Ce3Si2 (P4/mbm): calculated and measured properties

### Density
| source | value | notes |
|---|---|---|
| experiment | 5.979 g/cm³ | X-ray |
| DFT (r2SCAN) | 6.14 g/cm³ | calculated |